First-principles data

According to SevenNet-l3i5 (machine-learned potential), In$_{2}$Ni in Fm$\bar{3}$m has a longitudinal speed of sound in a polycrystal of 3.674 km/s, a transverse speed of sound in a polycrystal of 1.678 km/s and an elastic Debye temperature of 206.4 K.
At the DFT (PBEsol) level, InIr$_{2}$Y$_{2}$ in Immm shows a longitudinal speed of sound in a polycrystal of 4.089 km/s, a transverse speed of sound in a polycrystal of 1.949 km/s and an elastic Debye temperature of 236.8 K.
At the SevenNet-0 (machine-learned potential) level, In$_{3}$CoBa in Pm$\bar{3}$m shows a longitudinal speed of sound in a polycrystal of 3.429 km/s, a transverse speed of sound in a polycrystal of 1.558 km/s and an elastic Debye temperature of 175.5 K.
At the PET-OMAD-S (machine-learned potential) level, AuAgSn in F-43m shows a longitudinal speed of sound in a polycrystal of 2.955 km/s, a transverse speed of sound in a polycrystal of 0.766 km/s and an elastic Debye temperature of 93.23 K.
According to PET-OMat-S (machine-learned potential), CaNaP in F$\bar{4}$3m has a longitudinal speed of sound in a polycrystal of 5.865 km/s, a transverse speed of sound in a polycrystal of 3.454 km/s and an elastic Debye temperature of 384.7 K.
At the MEAM (force field) level, NiMn$_{3}$ in Pm$\bar{3}$m shows a longitudinal speed of sound in a polycrystal of 5.247 km/s, a transverse speed of sound in a polycrystal of 2.493 km/s and an elastic Debye temperature of 363.5 K.
According to DFT (PBEsol), Mg2AlIn3Se8 in R-3m has a longitudinal speed of sound in a polycrystal of 4.133 km/s, a transverse speed of sound in a polycrystal of 2.010 km/s and an elastic Debye temperature of 230.6 K.
According to DFT (PBEsol), BiLu$_{2}$SbO$_{6}$ in R3 has a longitudinal speed of sound in a polycrystal of 3.050 km/s, a transverse speed of sound in a polycrystal of 1.884 km/s and an elastic Debye temperature of 249.1 K.
According to DFT (PBEsol), rock-salt SnTe has a longitudinal speed of sound in a polycrystal of 3.673 km/s, a transverse speed of sound in a polycrystal of 2.169 km/s and an elastic Debye temperature of 227.5 K. When it is measured, the longitudinal speed of sound is 3250 m/s, or 3.25 km/s (ultrasonic pulse echo), the transverse speed of sound is 1838 m/s and the Debye temperature is 150 K (rock salt, 300 K).
At the DFT (PBEsol) level, Mg$_{2}$Ba$_{2}$Se$_{3}$S in Pmm2 shows a longitudinal speed of sound in a polycrystal of 4.143 km/s, a transverse speed of sound in a polycrystal of 2.272 km/s and an elastic Debye temperature of 251.2 K.
According to PET-OMAD-S (machine-learned potential), NaScRuH6 in F-43m has a longitudinal speed of sound in a polycrystal of 5.615 km/s, a transverse speed of sound in a polycrystal of 3.110 km/s and an elastic Debye temperature of 507.8 K.
According to PET-MAD-S 1.6 (machine-learned potential), IrPTe in P213 has a longitudinal speed of sound in a polycrystal of 5.171 km/s, a transverse speed of sound in a polycrystal of 3.102 km/s and an elastic Debye temperature of 385.4 K.